Calculated properties

Pu3O4Te (No. 123) | HSE06 | computed band-gap energy: 0.3 eV
Sr3Ta2O8 (No. 166) | r2SCAN | computed band-gap energy: 4.9 eV